1. Hf2VB6 in P6/mmm: r2SCAN-L calculated VBM–CBM gap 0.00 eV
2. Na2Li2RhO4 in #12: HSE06 (remark: doubtful) calculated VBM–CBM gap 1.41 eV
3. La2MnAlO6 in P4/mmm: HSE06 (remark: doubtful: the run may have ended in a false, metastable or unconverged electronic or spin state) calculated VBM–CBM gap 0.00 eV
4. NaLa2TlTe4 in P2/m: mBJ calculated VBM–CBM gap 1.49 eV
5. In4NPAs2 in #156, under 4 GPa pressure: HSE06 calculated VBM–CBM gap 0.00 eV
6. MoCoPt6 in #123: PBEsol (remark: not the ground state) calculated VBM–CBM gap 0.00 eV
7. Ga3Al2P4Sb in Cm: HSE06 calculated VBM–CBM gap 1.43 eV
8. ScGe2BiTe5 in #156, -3% (0001) biaxial strain: r2SCAN+rVV10 calculated VBM–CBM gap 0.43 eV
9. Pb3Hg2ZnTe6 in #8: PBEsol calculated VBM–CBM gap 0.41 eV
10. Cd2SnGeP2Sb2 in C2, on the lattice of Cd2SnGeP2As2: r2SCAN calculated VBM–CBM gap 0.52 eV
11. RuF2Br2 in #65: HISS (remark: not the ground state) calculated VBM–CBM gap 2.49 eV
12. CrNi2Ga in #123: HISS calculated VBM–CBM gap 0.00 eV
13. MgCuGaTe3 in #8: HSE06 calculated VBM–CBM gap 1.23 eV
14. CrSiO3 in #51: vdW-DF-C09 (remark: not the ground state) calculated VBM–CBM gap 0.75 eV
15. MnBi2O6 in #162: WC (remark: not the ground state) calculated VBM–CBM gap 0.00 eV
16. tetragonal Zn3P2, (001) biaxial strain, ε∥ = -3%, ε⊥ = 0: GW (G0W0 from r2SCAN) calculated VBM–CBM gap 0.90 eV [measured: unstrained Zn3P2 (P42/nmc): band gap = 1.5 eV (300 K, direct)]
17. C7H6N2 in #4, under 2 GPa pressure: HSE06+D3 calculated VBM–CBM gap 4.20 eV
18. CN6O in #62, under 3 GPa pressure: HSE06+D3(BJ) calculated VBM–CBM gap 4.63 eV
19. C18H10Cl2O2Se2 in #14: mTASK calculated VBM–CBM gap 1.68 eV
20. SiO2 in I41/amd, started as I41/amd: RS-DDH calculated VBM–CBM gap 10.89 eV [measured: SiO2 (α-quartz, P3121): band gap = 8.9 eV]
21. Lu2AsTe in #187: HISS+SOC calculated VBM–CBM gap 0.00 eV
22. InB2Al4N7 in #160: PBEsol calculated VBM–CBM gap 1.01 eV
23. Cd3ZnS2Te2 in R3m, -0.5% biaxial strain in the (0001) plane: HISS+SOC calculated VBM–CBM gap 0.94 eV
24. Be2HgZnSeTe3 in #25: HSE06 calculated VBM–CBM gap 1.76 eV